DFT results

* Fe7Co5Ni2 in P2/m: EAM (force field) compression modulus 170 GPa
* FePtNi2 in P-6m2, +2.4% uniaxial strain along [1-100]: MACE-MPA-0 (machine-learned potential) volume per atom 12.8 A^3/atom
* MnZnTiO4 in Imma, -1.5% strain applied along the [001] axis: LDA net magnetization 0.69 μB per atom
* CsKBr2 in R-3m, at 2 GPa: PET-OMAD-S (machine-learned potential) elastic tensor component C44 17.84 GPa, ν (Hill average) 0.347, vL (polycrystal) 2.942 km/s, transverse wave speed cT in a polycrystalline solid 1.423 km/s, elastic Debye temperature θD 144.1 K
* Si2GeN4 in P21/m, -2% strain applied along the [010] axis: PET-OMAD-S+D3(BJ) (machine-learned potential) energy relative to the unstrained structure 5.980 meV per atom, uniaxial tensile stress (negative in compression) -8.870 GPa
* WMo2ReS8 in P3m1, biaxially strained by -2% in the (0001) plane: optB88-vdW net magnetization 0.00 μB per atom
* Hf3SeS5, nanosheet: HSE06@PBE electron affinity χ 4.71 eV
* PbSrTi2O6 in P4mm, +3% uniaxial strain along [110], other dimensions held: PBEsol computed energy gap 1.78 eV; vs experiment: Pb0.5Sr0.5TiO3 (alloy): optical gap = 3.55 eV (film)
* Ti2Nb3CrN6 in P3m1, +2% strain along the [11-20] axis, no transverse cell relaxation: PBEsol net magnetization 0.18 μB per atom
* V2O5 in Cmmm: r2SCAN (remark: doubtful: it includes the strain energy of another functional's geometry) E_f -2.31 eV atom⁻¹; vs experiment: V2O5 (Pmmn): formation enthalpy = -1552 kJ/mol (298 K)
* Ta2Ag in P-3m1: MACE-MPA-0 (machine-learned potential) elastic tensor component C44 30.12 GPa, ν (Hill average) 0.370, vL (polycrystal) 3.486 km/s, transverse wave speed cT in a polycrystalline solid 1.583 km/s, elastic Debye temperature θD 203.2 K
* CdBeF4 in Cmmm: PBEsol lowest Γ-point phonon frequency excluding acoustic modes (imaginary reported as negative) -387.2 1/cm, average high-frequency dielectric constant 2.595
* LaScO3 in I4/mcm, 5 GPa: PBEsol a 5.586 Å, unit-cell edge length c 8.058 Å, calculated density 6.124 g cm⁻³, average distance from each atom to its closest neighbor 2.119 Å, d_min(La–first shell) 2.448 Å, first-shell La bond distance (max.) 2.448 Å; vs experiment: LaScO3 (perovskite, Pnma) at ambient pressure: density = 5.786 g/cm³ (from unit-cell volume)
* YSc2InN4 in I-4m2, biaxially strained by +2.25% in the (001) plane: PBEsol lattice strain perpendicular to the (001) planes -1.395 %
* Ti2Si3C5 in P3m1, -1% strain applied along the [0001] axis: PBEsol a 3.176 Å, unit-cell edge length c 12.89 Å, calculated density 3.541 g cm⁻³, average distance from each atom to its closest neighbor 1.913 Å, d_min(Si–first shell) 1.853 Å, first-shell Si bond distance (max.) 1.929 Å
* ordered Hf0.5Zr0.5O2 in I41/a: r2SCAN volume per atom 11.2 A^3/atom